Ca4Al6CrO16 [I-4, No. 82]; DFT-r2SCAN; ρ: 2.62 g/cm³; energy relative to competing phases: 22 meV atom⁻¹; E_coh: 6.05 eV/atom
Li3Ga2 [R-3m, No. 166]; r²SCAN+rVV10; elongation of the equilibrium crystal habit: 1; flatness of the Wulff polyhedron: 1.047; percentage area of the main crystallographic form in the equilibrium habit: 25 %; surface energy weighted by Wulff facet area fractions: 0.90 J m-2; formation energy ΔEf for a 5 nm crystallite: -0.246 eV/atom; sphericity Ψ of the equilibrium particle shape: 0.97
MoRu2 [C2/m, No. 12], (20-1)-oriented surface; DFT-r2SCAN; E_surf: 2.5 J m-2
D0a TiCu3, (010)-oriented surface; DFT-r2SCAN; E_surf: 2.1 J m-2